At the r2SCAN-L level, intermetallic Zr2AuAl2 (space group P4/mbm, No. 127) (remark: doubtful: it includes the strain energy of another functional's geometry) shows a formation energy per atom of -0.58 eV/atom.
According to PET-MAD-S 1.6+D3(BJ) (machine-learned potential), an isolated sheet of LaFAt2 (space group R3m, No. 160) (1 layer thick) has a formation energy per atom of -2.52 eV/atom.
At the optB88-vdW level, intermetallic Rb2AuBi (space group Cmcm, No. 63) shows a formation energy per atom of -0.49 eV/atom.
According to DFT (LDA), Cs2LiSb (space group Cmcm) (remark: doubtful: it includes the strain energy of another functional's geometry) has a formation energy per atom of -0.52 eV/atom.
According to hybrid DFT (HSE06), Rb2CdSnCl6 (rubidium cadmium tin chloride) (space group R-3, No. 148) has a formation energy per atom of -1.54 eV/atom.
According to DFT (r2SCAN), intermetallic Ca2Pd2Bi (space group P4/mbm, No. 127) has a formation energy per atom of -0.73 eV/atom.
According to PET-MAD-S 1.6 (machine-learned potential), Ba7SrPb2Te10 (barium strontium lead telluride) (space group Amm2, No. 38) has a formation energy per atom of -1.80 eV/atom.
At the PET-OMat-S (machine-learned potential) level, Co3Rh5Zn4B4 (cobalt rhodium zinc boride) (space group P1, No. 1) shows a formation energy per atom of -0.31 eV/atom.
According to PET-OMat-S+D3(BJ) (machine-learned potential), ordered In0.5Ga0.5S (space group Cm, No. 8) (remark: doubtful: it relaxed to a cell whose proportions differ from the given one's by over 8%) has a formation energy per atom of -0.63 eV/atom.
At the PET-MAD-S 1.6 (machine-learned potential) level, MgZnIn2Si2N6 (space group P1) shows a formation energy per atom of -0.80 eV/atom.
At the DFT (r2SCAN) level, Sn2CdTeS2 (space group Cmcm) shows a formation energy per atom of -0.39 eV/atom.
According to optB86b-vdW, SbAs2Se6 (space group C2/c, No. 15) (remark: doubtful: it includes the strain energy of another functional's geometry) has a formation energy per atom of -0.05 eV/atom.
According to rVV10, an isolated sheet of ScHfTe4 (scandium hafnium telluride) (space group P2/m, No. 10) (1 layer thick) has a formation energy per atom of -0.72 eV/atom.
At the hybrid DFT (HSE06) level, Zn2SnSe2S2 (space group P2, No. 3) shows a formation energy per atom of -0.66 eV/atom.
According to hybrid DFT (HSE06), Ca5Ir3S9O3 (space group P-62m, No. 189) (remark: doubtful) has a formation energy per atom of -1.16 eV/atom.
At the MACE-MPA-0 (machine-learned potential) level, Sr3PtAl2InSn2 (space group Amm2) shows a formation energy per atom of -0.58 eV/atom.
At the r2SCAN+D3(BJ) level, an isolated sheet of HfSbS4 (space group C2/m, No. 12) (1 layer thick) shows a formation energy per atom of -0.98 eV/atom.
At the DFT (r2SCAN) level, SbVO4 (space group I4_1/a, No. 88) shows a formation energy per atom of -1.97 eV/atom.
At the DFT (PBEsol) level, ScZrPSe (space group R3m, No. 160) shows a formation energy per atom of -1.56 eV/atom.
At the MACE-MPA-0 (machine-learned potential) level, La4Zn2O (lanthanum zinc oxide) (space group I4/mmm, No. 139) shows a formation energy per atom of -0.98 eV/atom.
According to DFT (r2SCAN), InGaAl8As8Sb2 (space group Pm, No. 6) has a formation energy per atom of -0.48 eV/atom.
At the DFT (r2SCAN) level, YRhAl5 (space group P4/mmm) shows a formation energy per atom of -0.67 eV/atom.
According to TM, intermetallic SrMgCu2Zn2 (space group P-3m1, No. 164) (remark: doubtful: it includes the strain energy of another functional's geometry) has a formation energy per atom of -0.08 eV/atom.
According to DFT (LDA), InAl2As3 (indium aluminum arsenide) (space group Pmn2_1, No. 31) (remark: doubtful: it includes the strain energy of another functional's geometry) has a formation energy per atom of -0.37 eV/atom.